DFT results

DFT (LDA) gives Ag2CuAlSe4 (space group I-4) an electronic DOS in a window of about ±0.4 eV centered on the Fermi energy of 0.610 states/eV per atom.